Computed values

crystal & functional & remark & calculated Eg including tail states [eV] \\
\hline
a-(Al₂O₃)₀.₅₅₇(Y₂O₃)₀.₃₃(SiO₂)₀.₁₁₃ & HSE & a learned potential made the glass & 5.257 \\
a-Si₀.₄₇Ta₀.₄₃Al₀.₁O₁.₁₉₈N₀.₆₄₅ & HSE & a learned potential made the glass & 3.368 \\
a-Si₀.₇₇La₀.₁₆Ti₀.₀₇O₁.₃₉₆N₀.₃₄₉ & HSE & a learned potential made the glass & 3.856 \\
a-(Al₂O₃)₀.₄₃₉(Sc₂O₃)₀.₁₈₇(SiO₂)₀.₃₇₄ & HSE & a learned potential made the glass & 5.369 \\
amorphous Si63Al37 oxynitride with 10% N & HSE & a learned potential made the glass & 5.159 \\
a-(SiO₂)₀.₅₈₇(MgO)₀.₃₂₆(Al₂O₃)₀.₀₈₇ & HSE & a learned potential made the glass & 5.468 \\
a-Si₀.₉₃Mg₀.₀₇O₁.₃₁N₀.₄₁₄ & HSE & a learned potential made the glass & 4.880 \\
a-Si₀.₇Sc₀.₂₄Ti₀.₀₆O₀.₉₉₉N₀.₅₈₇ & HSE & a learned potential made the glass & 3.428 \\
a-Si₀.₇Ta₀.₃O₁.₆₁₇N₀.₃₅₅ & r²SCAN & a learned potential made the glass & 2.904 \\
a-(Al₂O₃)₀.₅₈₇(SiO₂)₀.₃₀₂(TiO₂)₀.₁₁₁ & HSE & a learned potential made the glass & 4.298 \\
a-(SiO₂)₀.₉₁₃(Al₂O₃)₀.₀₈₇ & HSE & a learned potential made the glass & 5.897 \\
amorphous Si79Al21 oxynitride with 34% N & r²SCAN & a learned potential made the glass & 3.795 \\
a-(SiO₂)₀.₈₁(MgO)₀.₁₆₄(Ta₂O₅)₀.₀₂₆ & HSE & a learned potential made the glass & 5.406 \\
a-Si₀.₈₂Y₀.₁₃Sc₀.₀₅O₀.₉₉₅N₀.₆₁ & HSE & a learned potential made the glass & 4.388 \\
a-(SiO₂)₀.₆₁₁(Ta₂O₅)₀.₁₉₇(Al₂O₃)₀.₀₇₆(TiO₂)₀.₁₁₅ & HSE & a learned potential made the glass & 4.786 \\
amorphous Si79Y11Sr10 oxide & HSE & a learned potential made the glass & 5.848 \\
amorphous Si76Mg17Ti7 oxide & HSE & a learned potential made the glass & 4.721 \\
a-Al₀.₄₈Si₀.₄₂Sr₀.₁O₁.₃₇₈N₀.₁₈₈ & HSE & a learned potential made the glass & 4.615 \\
a-(SiO₂)₀.₈₈₃(Al₂O₃)₀.₁₁₇ & HSE & a learned potential made the glass & 5.995 \\
a-Si₀.₄₇Al₀.₃Y₀.₂₃O₁.₄₁₇N₀.₂₁₂ & r²SCAN & a learned potential made the glass & 3.903 \\
a-(SiO₂)₀.₅₁₇(Y₂O₃)₀.₁₄₉(MgO)₀.₂₃(TiO₂)₀.₁₀₃ & HSE & a learned potential made the glass & 4.773 \\
a-(SiO₂)₀.₈₅₇(Al₂O₃)₀.₀₉₁(La₂O₃)₀.₀₅₁ & HSE & a learned potential made the glass & 5.797 \\
a-(La₂O₃)₀.₃₂₄(SiO₂)₀.₅₆₁(Al₂O₃)₀.₁₁₅ & HSE & a learned potential made the glass & 5.660 \\
amorphous Si₁₆.₅Mg₁₃.₄Sc₉.₄O₆₀.₆ & HSE & a learned potential made the glass & 5.462 \\
a-(SiO₂)₀.₈₁₇(Al₂O₃)₀.₁₈₃ & HSE & a learned potential made the glass & 5.874 \\
a-Si₀.₆₆La₀.₂₂Al₀.₁₂O₀.₉₉₃N₀.₅₅₈ & HSE & a learned potential made the glass & 4.497 \\
a-Si₀.₄₅Al₀.₃₈Sc₀.₁₇O₀.₉₅₄N₀.₅₁₄ & HSE & a learned potential made the glass & 4.310 \\
amorphous Al51Y29Si20 oxide & HSE & a learned potential made the glass & 5.537 \\
a-(Al₂O₃)₀.₅₇₃(SiO₂)₀.₃₈₇(Y₂O₃)₀.₀₄ & HSE & a learned potential made the glass & 5.435 \\
a-(La₂O₃)₀.₃₂₅(SiO₂)₀.₅₉₆(TiO₂)₀.₀₇₉ & HSE & a learned potential made the glass & 5.292 \\
amorphous Mg64Si36 oxide & HSE & a learned potential made the glass & 5.187 \\
amorphous Si66Al34 oxynitride with 7% N & HSE & a learned potential made the glass & 5.019 \\